Calculated properties

HSE06+D3 predicts that monoclinic Cu$_2$Se$_3$ in P2$_1$/m, No. 11 has a ρ$_{calc}$ of 5.63 g cm⁻³.
r²SCAN gives calcite-type GaBO3 in R-3c a ρ$_{calc}$ of 4.98 g cm⁻³ and a cohesion energy of 5.85 eV/atom.
r2SCAN+rVV10 gives monoclinic Co$_2$Au$_2$Se$_5$ in C2/m, No. 12 a ρ$_{calc}$ of 7.25 g cm⁻³, a cohesion energy of 3.63 eV/atom and a DOS(E$_F$) of 0.379 per eV per atom.
DFT-LDA gives LiMnN in Pmn21 a ρ$_{calc}$ of 4.64 g cm⁻³, an energy relative to competing phases of 15 meV/atom and a DOS(E$_F$) of 0.30 per eV per atom.
r2SCAN+rVV10 predicts that orthorhombic Ru$_2$InSb$_5$ in Cmc2$_1$, No. 36 has a ρ$_{calc}$ of 8.82 g cm⁻³, an energy relative to competing phases of 180 meV/atom, a cohesion energy of 3.84 eV/atom and a DOS(E$_F$) of 0.51 per eV per atom.
r2SCAN+rVV10 predicts that monoclinic InSbO$_4$ in P2$_1$/c, No. 14 has a ρ$_{calc}$ of 6.86 g cm⁻³ and a cohesion energy of 4.60 eV/atom. Experimentally, InSbO4 (tetragonal, P42/mnm) has a density of 6.89 g/cm³ (calculated from lattice parameters).
r²SCAN gives cubic FePdAl$_2$ in Fm-3m, No. 225 a ρ$_{calc}$ of 6.77 g cm⁻³, an energy relative to competing phases of 51 meV/atom, a cohesion energy of 4.52 eV/atom and a DOS(E$_F$) of 0.43 per eV per atom.
r²SCAN gives tetragonal SrNiN in P4$_2$/mmc, No. 131 a ρ$_{calc}$ of 5.36 g cm⁻³ and a cohesion energy of 4.38 eV/atom.
r²SCAN gives orthorhombic Zr$_3$N$_4$ a ρ$_{calc}$ of 6.12 g cm⁻³ and a cohesion energy of 6.81 eV/atom. As measured, Zr3N4 (phase not stated) has a density of 5.9 g/cm³.
r²SCAN gives tetragonal Mn$_2$NiGa in P4/nmm, No. 129 a ρ$_{calc}$ of 7.52 g cm⁻³, an energy relative to competing phases of 52 meV/atom, a cohesion energy of 3.73 eV/atom and a DOS(E$_F$) of 0.37 per eV per atom.
r2SCAN+rVV10 predicts that Al2SbAs in P-4m2 has a ρ$_{calc}$ of 4.03 g cm⁻³, an energy relative to competing phases of 37 meV/atom and a cohesion energy of 3.72 eV/atom.
rev-vdW-DF2 gives trigonal NiGaS$_2$ in P-3m1, No. 164 a ρ$_{calc}$ of 4.37 g cm⁻³, an energy relative to competing phases of 75 meV/atom and a DOS(E$_F$) of 0.54 per eV per atom.